Calculated properties

- 4H-SiC, Ag dopant on a Si site (Ag_Si), 4H polytype, charge -2, spin 1/2, on the hexagonal site of Si, about C1 symmetry, nucleus: C with 4 Si at 1.87 to 1.90 Å, 6.35 Å from the atom with the most spin: DD-PBE0 on HSE06 geometries A_iso(¹³C) 11.1 MHz, axial component b of the carbon-13 hyperfine tensor (A∥ = a + 2b) 5.50 MHz, local spin population from Voronoi analysis 0.046 electrons
- diamond (C), Li substitutional (Li_C), charge +1, spin 1, about C3v symmetry, nucleus: C with 4 C at 1.52 to 1.56 Å and 1 Li at 2.06 Å, 1.52 Å from the atom with the most spin, mean of 3 alike: DD-PBE0 on HSE06 geometries (remark: may be spin-contaminated) A_iso(¹³C) -6.27 MHz, axial component b of the carbon-13 hyperfine tensor (A∥ = a + 2b) 1.35 MHz, local spin population from Voronoi analysis 0.008 electrons
- diamond-cubic Ge (space group Fd-3m), C on Ge's site next to interstitial H, at the measured lattice, charge 0, spin 1/2, about C3v symmetry, nucleus: C with 1 H at 1.11 Å and 3 Ge at 2.05 to 2.06 Å, part of the defect, 3.28 Å from the atom with the most spin: r2SCAN on HSE06 geometries (remark: in a test radical the isotropic part was over 25% off the all-electron value) A_iso(¹³C) 91.1 MHz, axial component b of the carbon-13 hyperfine tensor (A∥ = a + 2b) 7.71 MHz
- α-Al2O3 (space group R-3c, No. 167), complex formed by an Y dopant on an Al site and a C dopant on an Al site (Y_Al–C_Al), charge +2, spin 1/2, about C1 symmetry, nucleus: C with 3 O at 1.29 to 1.30 Å, part of the defect, 2.99 Å from the atom with the most spin: PBEsol on HSE06 geometries A_iso(¹³C) -0.09 MHz, axial component b of the carbon-13 hyperfine tensor (A∥ = a + 2b) 0.47 MHz, local spin population from Voronoi analysis 0.000 electrons
- BN (space group F-43m), C on N's site next to Mg on B's site, charge +1, spin 1/2, about C1 symmetry, nucleus: C with 3 B at 1.52 to 1.61 Å, 1 N at 1.56 Å and 1 Mg at 1.92 Å, part of the defect, 3.23 Å from the atom with the most spin: r2SCAN on HSE06 geometries (remark: probably depends on the cell's size; in a test radical the isotropic part was over 25% off the all-electron value) A_iso(¹³C) 2.48 MHz, axial component b of the carbon-13 hyperfine tensor (A∥ = a + 2b) 3.05 MHz
- m-HfO2, complex formed by a Zr dopant on a Hf site and a C dopant on an O site (Zr_Hf–C_O), charge +1, spin 1/2, on the O site with 3 Hf at a mean 2.08 Å, about C1 symmetry, nucleus: C with 1 O at 1.45 Å, 1 Zr at 2.14 Å and 1 Hf at 2.21 Å, part of the defect and with the most spin: r2SCAN on HSE06 geometries (remark: in a test radical the isotropic part was over 25% off the all-electron value) A_iso(¹³C) 162 MHz, axial component b of the carbon-13 hyperfine tensor (A∥ = a + 2b) 65.3 MHz
- m-ZrO2, complex formed by a C dopant on an O site and a C dopant on an O site (C_O–C_O), charge +1, spin 1/2, on the O site with 3 Zr at a mean 2.09 Å and the O site with 3 Zr at a mean 2.09 Å, about C1 symmetry, nucleus: C with 1 C at 1.29 Å and 3 Zr at 2.33 to 2.67 Å, part of the defect and with the most spin: HSE06 A_iso(¹³C) -1.48 MHz, axial component b of the carbon-13 hyperfine tensor (A∥ = a + 2b) 19.4 MHz, local spin population from Voronoi analysis 0.244 electrons, PAW-sphere s spin population of the atom 0.003 electrons, Np↑ − Np↓ in the atom's PAW sphere 0.087 electrons